crystal & space group & system & functional & remark & result \\
\hline
C & Fd-3m, No. 227 & (110) face, 18.9 Å slab, with a stepped cut in a cell of 2.52 × 7.12 Å, for the C atom 0.61 Å below the outermost atom & r2SCAN & - & QTAIM atomic charge -0.04 e; nearest-neighbor C-C distance 1.437 angstrom; atomic magnetic moment 0.03 μ_B \\
TaN & P-6m2, No. 187 & (11-20) face, WC-type structure, 16.1 Å slab, with a stepped cut in a cell of 2.88 × 10.17 Å, on one of the slab's two faces, for the N atom 0.28 Å below the outermost atom & r2SCAN & r2SCAN probably overstates the clean faces' magnetism & QTAIM atomic charge -1.72 e; minimum N-Ta distance 2.138 angstrom; atomic magnetic moment 0.00 μ_B \\
InAs & F-43m, No. 216 & (111) face, 21.2 Å slab, with a stepped cut in a cell of 8.64 × 8.64 Å at 60°, on one of the slab's two faces, for the As atom 1.36 Å below the outermost atom & r2SCAN & may depend on the slab's thickness & QTAIM atomic charge -0.81 e; minimum As-In distance 2.683 angstrom \\
NaCl & Fm-3m, No. 225 & (210) face, 16.3 Å slab, with a stepped cut in a cell of 5.60 × 12.52 Å, for the Na atom 1.31 Å below the outermost atom & r2SCAN & - & QTAIM atomic charge 0.88 e; minimum Na-Cl distance 2.752 angstrom \\
TiO2 & P42/mnm & (101) surface, rutile-type structure, 17.4 Å slab, cut between atomic planes 0.97 Å apart, with O outermost on both sides, reconstructed in a cell of 5.46 × 9.19 Å, for the outermost O atom & r2SCAN & may depend on the slab's thickness & QTAIM atomic charge -1.03 e; minimum O-Ti distance 1.778 angstrom \\
NiGa & Pm-3m & (111) surface, 16.6 Å slab, with a stepped cut in a cell of 4.07 × 7.05 Å, for the outermost Ni atom & r2SCAN & - & QTAIM atomic charge -0.21 e; minimum Ni-Ga distance 2.263 angstrom \\
TiB2 & P6/mmm, No. 191 & (10-10) face, AlB2-type structure, 15.7 Å slab, with a stepped cut in a cell of 3.02 × 6.45 Å, for the outermost Ti atom & r2SCAN & r2SCAN probably overstates the clean faces' magnetism & QTAIM atomic charge 1.43 e; minimum Ti-B distance 2.244 angstrom \\
BP & F-43m, No. 216 & (100) face, 18.1 Å slab, cut between atomic planes 1.13 Å apart, with P outermost on one side and B on the other, reconstructed in a cell of 3.21 × 6.41 Å, on the side cut with B outermost, for the B atom 2.01 Å below the outermost atom & r2SCAN & may depend on the slab's thickness & QTAIM atomic charge 0.54 e; minimum B-P distance 1.947 angstrom \\
AlN & P63mc, No. 186 & (0001) face, wurtzite structure, 19.9 Å slab, with a stepped cut in a cell of 6.21 × 6.21 Å at 60°, on one of the slab's two faces, for the Al atom 0.61 Å below the outermost atom & r2SCAN & may depend on the slab's thickness & QTAIM atomic charge 2.41 e; minimum Al-N distance 1.786 angstrom \\
ZnO & P63mc & (0001) surface, wurtzite structure, 20.9 Å slab, with a stepped cut in a cell of 6.48 × 6.48 Å at 60°, on one of the slab's two faces, for the Zn atom 2.33 Å below the outermost atom & r2SCAN & may depend on the slab's thickness & QTAIM atomic charge 1.24 e; minimum Zn-O distance 1.954 angstrom \\